Simulation summary

S at the Σ11 (113)[1-10] symmetric tilt grain boundary in bcc Mo, interstitial, 3.04 solute atoms per nm² by r2SCAN (remark: the solute changed the boundary's structure) => shortest S-Mo contact 2.37 Å, Bader-analysis charge state of the sulfur solute (negative = electrons gained) -1.27 e, dilation normal to the GB plane relative to the clean GB 0.32 Å